DFT results

r²SCAN+rVV10 predicts that t-ZrO₂:Gd (P42/nmc) with 6.25% Gd on the cation sublattice and 1.56% charge-compensating V_O on the O sublattice (clamped to the polar phase's (001) plane at 0% biaxial strain, in its own lowest orientation, one quasi-random Zr30Gd2O63 cell) has a mean Bader charge on Gd atoms of 2.22 e, a mean Bader charge on Zr atoms of 2.69 e and a mean Bader charge on O atoms of -1.35 e. r²SCAN+rVV10 predicts that the polar Pca2₁ phase of Hf₀.₅Zr₀.₅O₂ with 6.25 cat.% Gd and compensating vacancies on 1.56% of O sites ((001) film at -1% biaxial strain, one quasi-random Hf15Zr15Gd2O63 cell) has a mean Bader charge on Gd atoms of 2.19 e, a mean Bader charge on Hf atoms of 2.73 e, a mean Bader charge on Zr atoms of 2.68 e and a mean Bader charge on O atoms of -1.36 e.